Relaxed structures from a DFT study of AlH(CH3)2Cl adsorbed on Al/Ru-terminated RuAl(110)

They can include metastable forms and reference structures, such as a clean host or a free molecule. Learned potentials proposed many of the starting structures, and made any amorphous part.

A slab (Al33C2ClH7Ru32), relaxed in rev-vdW-DF2 with the first 32 atoms held:
75
Lattice="10.3674 0 0 -3.4558 9.7744 0 0 0 25" pbc="T T F"
Ru 0.864 1.222 6
Al 3.456 1.222 6
Ru 6.048 1.222 6
Al 8.639 1.222 6
Al 0 3.665 6
Ru 2.592 3.665 6
Al 5.184 3.665 6
Ru 7.776 3.665 6
Ru -0.864 6.109 6
Al 1.728 6.109 6
Ru 4.32 6.109 6
Al 6.912 6.109 6
Al -1.728 8.553 6
Ru 0.864 8.553 6
Al 3.456 8.553 6
Ru 6.048 8.553 6
Al 0 0 8.116
Ru 2.592 0 8.116
Al 5.184 0 8.116
Ru 7.776 0 8.116
Ru -0.864 2.444 8.116
Al 1.728 2.444 8.116
Ru 4.32 2.444 8.116
Al 6.912 2.444 8.116
Al -1.728 4.887 8.116
Ru 0.864 4.887 8.116
Al 3.456 4.887 8.116
Ru 6.048 4.887 8.116
Ru -2.592 7.331 8.116
Al 0 7.331 8.116
Ru 2.592 7.331 8.116
Al 5.184 7.331 8.116
Ru 0.862 1.23 10.219
Al 3.47 1.207 10.211
Ru 6.057 1.214 10.206
Al 8.662 1.243 10.243
Ru 2.605 3.658 10.208
Al 5.197 3.678 10.224
Ru 7.778 3.66 10.19
Ru -0.86 6.125 10.188
Al 1.73 6.1 10.192
Ru 4.316 6.1 10.207
Al 6.893 6.123 10.241
Al -1.75 8.548 10.226
Ru 0.856 8.547 10.211
Al 3.447 8.543 10.217
Ru 6.038 8.562 10.209
Al 0.007 3.652 10.265
Al -1.703 4.882 12.15
Ru 7.763 0.022 12.283
Al 1.838 2.378 12.254
Ru 4.37 2.423 12.295
Al 6.923 2.486 12.311
Al 3.492 4.859 12.343
Ru 2.525 7.274 12.289
Al 5.094 7.367 12.309
Ru -0.85 9.741 12.299
Al -3.442 9.763 12.324
Ru 0.862 4.918 12.401
Ru 6.046 4.938 12.371
Al -0.064 7.312 12.362
Ru 7.702 7.332 12.37
Al 1.734 9.743 12.352
Ru 9.499 2.435 12.528
H 0.65 3.375 13.24
Cl 7.538 5.652 14.339
H 8.92 1.599 14.386
Al -0.515 4.355 14.549
C 9.15 2.514 15.004
H 8.202 2.71 15.53
H -0.462 2.152 15.723
H 0.185 6.429 15.918
C 0.186 5.345 16.098
H 1.222 5.04 16.314
H -0.43 5.132 16.987

A slab (Al33C2ClH7Ru32), relaxed in rev-vdW-DF2 with the first 32 atoms held:
75
Lattice="10.3674 0 0 -3.4558 9.7744 0 0 0 25" pbc="T T F"
Ru 0.864 1.222 6
Al 3.456 1.222 6
Ru 6.048 1.222 6
Al 8.639 1.222 6
Al 0 3.665 6
Ru 2.592 3.665 6
Al 5.184 3.665 6
Ru 7.776 3.665 6
Ru -0.864 6.109 6
Al 1.728 6.109 6
Ru 4.32 6.109 6
Al 6.912 6.109 6
Al -1.728 8.553 6
Ru 0.864 8.553 6
Al 3.456 8.553 6
Ru 6.048 8.553 6
Al 0 0 8.116
Ru 2.592 0 8.116
Al 5.184 0 8.116
Ru 7.776 0 8.116
Ru -0.864 2.444 8.116
Al 1.728 2.444 8.116
Ru 4.32 2.444 8.116
Al 6.912 2.444 8.116
Al -1.728 4.887 8.116
Ru 0.864 4.887 8.116
Al 3.456 4.887 8.116
Ru 6.048 4.887 8.116
Ru -2.592 7.331 8.116
Al 0 7.331 8.116
Ru 2.592 7.331 8.116
Al 5.184 7.331 8.116
Ru 0.866 1.231 10.211
Al 3.465 1.223 10.193
Ru 6.059 1.212 10.208
Al 8.658 1.213 10.211
Al -0.004 3.688 10.225
Ru 2.578 3.656 10.188
Ru 7.767 3.664 10.219
Ru -0.876 6.115 10.209
Al 1.708 6.121 10.241
Ru 4.326 6.109 10.19
Al 6.899 6.08 10.243
Al 3.448 8.537 10.224
Ru 6.058 8.546 10.206
Al -1.722 8.565 10.217
Ru 0.871 8.559 10.207
Al 5.198 3.663 10.265
Al 3.468 4.866 12.15
Ru 2.623 0.081 12.289
Ru -0.828 2.443 12.299
Al 7.009 2.362 12.254
Al -1.713 4.879 12.324
Al 5.148 7.306 12.312
Ru 7.75 7.336 12.282
Al -0.063 7.403 12.309
Ru 4.355 9.733 12.295
Al 1.766 9.751 12.343
Al 0.031 0.005 12.352
Ru 4.29 2.436 12.401
Al 1.724 2.51 12.362
Ru 0.838 4.955 12.371
Ru 2.544 7.316 12.371
Ru 6.054 4.894 12.527
H 5.673 3.15 13.241
Cl 2.363 5.675 14.337
H 6.64 5.717 14.389
Al 4.355 3.918 14.55
C 5.855 5.193 15.008
H 5.352 6.022 15.533
H 6.448 4.603 15.727
H 2.62 2.577 15.912
C 3.642 2.936 16.099
H 4.271 2.061 16.325
H 3.631 3.592 16.985

A slab (Al33C2ClH7Ru32), relaxed in rev-vdW-DF2 with the first 32 atoms held:
75
Lattice="10.3674 0 0 -3.4558 9.7744 0 0 0 25" pbc="T T F"
Ru 0.864 1.222 6
Al 3.456 1.222 6
Ru 6.048 1.222 6
Al 8.639 1.222 6
Al 0 3.665 6
Ru 2.592 3.665 6
Al 5.184 3.665 6
Ru 7.776 3.665 6
Ru -0.864 6.109 6
Al 1.728 6.109 6
Ru 4.32 6.109 6
Al 6.912 6.109 6
Al -1.728 8.553 6
Ru 0.864 8.553 6
Al 3.456 8.553 6
Ru 6.048 8.553 6
Al 0 0 8.116
Ru 2.592 0 8.116
Al 5.184 0 8.116
Ru 7.776 0 8.116
Ru -0.864 2.444 8.116
Al 1.728 2.444 8.116
Ru 4.32 2.444 8.116
Al 6.912 2.444 8.116
Al -1.728 4.887 8.116
Ru 0.864 4.887 8.116
Al 3.456 4.887 8.116
Ru 6.048 4.887 8.116
Ru -2.592 7.331 8.116
Al 0 7.331 8.116
Ru 2.592 7.331 8.116
Al 5.184 7.331 8.116
Ru 0.848 1.224 10.215
Al 3.461 1.218 10.203
Ru 6.049 1.217 10.199
Al 8.649 1.237 10.222
Ru 2.585 3.679 10.215
Al 5.182 3.664 10.221
Ru 7.783 3.665 10.207
Ru -0.861 6.102 10.207
Al 1.717 6.095 10.222
Ru 4.316 6.112 10.205
Al 6.909 6.111 10.201
Al -1.727 8.554 10.222
Ru 0.869 8.553 10.199
Al 3.456 8.553 10.218
Ru 6.043 8.555 10.205
Al 0.001 3.664 10.287
Al 1.837 2.366 12.228
Ru 7.789 0.021 12.282
Ru 4.36 2.4 12.308
Al 6.877 2.486 12.296
Al -1.722 4.884 12.298
Al 3.498 4.854 12.32
Ru 6.056 4.931 12.297
Al -0.052 7.349 12.296
Ru 2.576 7.311 12.282
Ru 7.736 7.309 12.297
Al 5.145 7.358 12.345
Al -3.411 9.746 12.32
Al 1.77 9.745 12.339
Ru -0.809 9.751 12.309
Ru 9.441 2.37 12.483
Ru 0.913 4.97 12.484
H 0.463 3.338 12.967
H 8.567 1.812 14.323
H 1.15 5.977 14.324
Al 0.394 3.384 14.783
Cl 2.175 2.117 15.136
C 9.1 2.387 15.146
C 0.789 5.281 15.147
H 8.319 3.036 15.57
H -0.08 5.802 15.576
H 9.354 1.582 15.854
H 1.636 5.307 15.851

A slab (Al33C2ClH7Ru32), relaxed in rev-vdW-DF2 with the first 32 atoms held:
75
Lattice="10.3674 0 0 -3.4558 9.7744 0 0 0 25" pbc="T T F"
Ru 0.864 1.222 6
Al 3.456 1.222 6
Ru 6.048 1.222 6
Al 8.639 1.222 6
Al 0 3.665 6
Ru 2.592 3.665 6
Al 5.184 3.665 6
Ru 7.776 3.665 6
Ru -0.864 6.109 6
Al 1.728 6.109 6
Ru 4.32 6.109 6
Al 6.912 6.109 6
Al -1.728 8.553 6
Ru 0.864 8.553 6
Al 3.456 8.553 6
Ru 6.048 8.553 6
Al 0 0 8.116
Ru 2.592 0 8.116
Al 5.184 0 8.116
Ru 7.776 0 8.116
Ru -0.864 2.444 8.116
Al 1.728 2.444 8.116
Ru 4.32 2.444 8.116
Al 6.912 2.444 8.116
Al -1.728 4.887 8.116
Ru 0.864 4.887 8.116
Al 3.456 4.887 8.116
Ru 6.048 4.887 8.116
Ru -2.592 7.331 8.116
Al 0 7.331 8.116
Ru 2.592 7.331 8.116
Al 5.184 7.331 8.116
Ru 0.877 1.224 10.219
Ru 6.05 1.225 10.203
Al 8.631 1.212 10.206
Al -0.004 3.671 10.227
Ru 2.581 3.659 10.209
Al 5.174 3.651 10.213
Ru 7.769 3.683 10.217
Ru -0.867 6.097 10.209
Al 1.727 6.11 10.236
Ru 4.319 6.11 10.201
Al 6.905 6.121 10.202
Ru 0.87 8.547 10.198
Al -1.718 8.558 10.215
Al 3.461 8.552 10.222
Ru 6.049 8.553 10.216
Al 3.473 1.214 10.252
Ru 7.808 0.016 12.343
Al 6.875 2.446 12.329
Al 1.662 2.514 12.293
Al 3.505 4.834 12.284
Al -1.706 4.904 12.327
Ru 6.063 4.892 12.275
Ru 7.75 7.325 12.29
Al -0.057 7.383 12.283
Al 1.797 9.72 12.297
Al -3.396 9.77 12.33
Ru 2.642 0.012 12.365
Ru 4.335 2.4 12.378
Ru 9.461 2.431 12.37
Ru 2.56 7.286 12.368
Al 5.148 7.329 12.351
Ru 0.911 4.98 12.493
H 8.963 1.068 13.377
C 1.838 5.977 14.232
H 2.484 6.967 14.215
Cl 2.933 1.587 14.271
Al -0.031 3.589 14.318
H 2.506 5.321 14.814
H 1.026 6.302 14.9
C -0.02 3.584 16.275
H -0.518 2.687 16.671
H 1.012 3.6 16.66
H -0.542 4.467 16.677
